DFT results

| formula | space group | functional | rigidity modulus [GPa] | Young's modulus (Y) [GPa] | Poisson's ratio | mass density [g/cm3] | bulk modulus [GPa] | universal anisotropy factor AU |
|---|---|---|---|---|---|---|---|---|
| BaCa2Zn4 | Immm | r²SCAN | 12.5 | 33.2 | 0.32 | 4.17 | 30.9 | 0.71 |
| NdCoSb2 | P4/nmm | r²SCAN | 41.4 | 105 | 0.26 | 7.83 | 73.5 | 0.06 |
| TiPdMnSe4 | No. 8 | r²SCAN | 24.0 | 63.6 | 0.33 | 6.17 | 60.4 | 0.39 |
| Bi2Y4AsP | No. 10 | r²SCAN+rVV10 | 45.6 | 113 | 0.24 | 6.74 | 72.8 | 0.83 |
| Zn2Au2Sb | No. 139 | r²SCAN | 15.8 | 45.0 | 0.42 | 11.4 | 98.3 | 26 |
| Cu6Ni5 | No. 12 | r²SCAN | 75.0 | 198 | 0.32 | 9.31 | 186 | 1.5 |
| GaCo2 | No. 62 | r²SCAN | 67.9 | 179 | 0.32 | 8.71 | 163 | 2.6 |
| Ti3WC4 | I4/mmm | r²SCAN | 226 | 542 | 0.20 | 7.71 | 301 | 0.05 |
| CdRuLa4 | No. 216 | r²SCAN | 15.2 | 41.4 | 0.36 | 7.12 | 49.3 | 0.01 |
| C22H16N2O14 | P-1 | r²SCAN+rVV10 | 9.6 | 24.8 | 0.29 | 1.75 | 16.9 | 3.6 |
| GaZnCu2Te4 | No. 121 | r²SCAN+rVV10 | 19.8 | 53.2 | 0.35 | 6.05 | 57.8 | 0.76 |
| Sc4Rh3Pd | R-3m | r²SCAN | 28.3 | 79.7 | 0.41 | 7.32 | 142 | 3.7 |
| YMgInS4 | Imma | r²SCAN | 27.2 | 72.4 | 0.33 | 3.61 | 70.7 | 0.67 |
| MgSi | No. 63 | r²SCAN | 19.1 | 52.4 | 0.37 | 2.34 | 66.8 | 6.0 |
| La3SnS2 | Immm | r²SCAN+rVV10 | 37.8 | 95.7 | 0.26 | 5.78 | 67.7 | 1.7 |
| NiCoSc3 | No. 59 | r²SCAN | 31.8 | 85.5 | 0.34 | 4.74 | 90.2 | 0.85 |
| InNi6La12 | No. 204 | r²SCAN | 12.7 | 34.5 | 0.36 | 6.63 | 41.1 | 0.22 |
| Al5CoFe4 | No. 123 | r²SCAN | 97.7 | 239 | 0.22 | 5.63 | 143 | 0.33 |
| Co2MgLa6 | No. 12 | r²SCAN | 14.2 | 36.7 | 0.29 | 6.20 | 29.3 | 3.6 |
| Pt2ZrSi2 | No. 129 | r²SCAN | 67.4 | 181 | 0.34 | 11.1 | 189 | 0.37 |
| Bi2Y3Sb | No. 164 | r²SCAN+rVV10 | 38.3 | 95.3 | 0.24 | 7.30 | 62.3 | 1.1 |
| Ag2SbBS4 | No. 31 | r²SCAN | 19.2 | 52.0 | 0.36 | 4.83 | 58.1 | 3.1 |
| Ca4P6N12S | No. 217 | r²SCAN | 59.0 | 156 | 0.32 | 2.79 | 148 | 0.09 |
| Sc5As2Te2 | No. 64 | r²SCAN | 41.3 | 104 | 0.26 | 5.31 | 70.7 | 0.16 |